1. Ag1 I3 Na2 (#164), -0.8% equibiaxial strain in (0001): DFT (PBEsol) lowest optical phonon at the zone centre (negative if imaginary) 40.18 cm⁻¹
2. WMoS4 (P-6m2), at 1.5 GPa: GFN1-xTB (tight binding) lowest optical phonon at the zone centre (negative if imaginary) 26.56 cm⁻¹
3. Bi1 Sb1 Te3, freestanding sheet, isotropic in-plane strain of -3%: PET-OMAD-S+D3(BJ) (machine-learned potential) lowest optical phonon at the zone centre (negative if imaginary) 42.29 cm⁻¹
4. hexagonal close-packed osmium, +0.75% equibiaxial strain in (0001): r2SCAN meta-GGA lowest optical phonon at the zone centre (negative if imaginary) 168.1 cm⁻¹